First-principles data

InPN₂O (Cm) by mBJ -> computed energy band gap 3.48 eV
niccolite (NiAs), (11-20) slab, 7.3 Å film by GGA-PBEsol -> workfunction 4.97 eV
ordered ZnS₀.₅Se₀.₅ (R3m), neutral Zn vacancy (VZn) (next to 3 S and 1 Se), 28-atom cell by r²SCAN -> average outward displacement of the defect's nearest neighbors -0.022 Å, maximum displacement of a host atom from its unrelaxed position 0.120 Å
Cd₆Te₅Se (Cm) by GLLB-SC -> reciprocal of the direction-averaged inverse hole effective mass 0.247 m_0